Computed values

DFT (PBE) predicts that AsGa2Sb in Pmm2, no. 25 has a volume of 26.9 A^3/atom.